| compound | case | method | remark | In 3d BE shift vs. mean In BE of the defect-free film [eV] |
|---|---|---|---|---|
| amorphous InGaZnO4 of low density (5.53 g/cm³) | In atom (neighbours O at 2.05, 2.07, 2.13, 2.13 and 2.17 Å; nearest metal Ga at 2.94 Å; 2.67 Å from the defect) at interstitial H (charge +1; as a hydroxyl; nearest metals In at 2.6 Å, In at 2.7 Å, Zn at 2.8 Å, Zn at 3.0 Å and In at 3.1 Å) | HSE06 ΔSCF on r²SCAN geometries | not checked against measurements; a learned potential made the glass; without the cell's charged background, about 0.2 eV higher per unit of positive charge | 0.29 |